Simulation summary

PET-OMat-S (machine-learned potential) run on MnFe2Ni5 (Cmmm) finished: lowest q = 0 optical phonon frequency ν_opt (minus sign if imaginary) = 133.2 cm⁻¹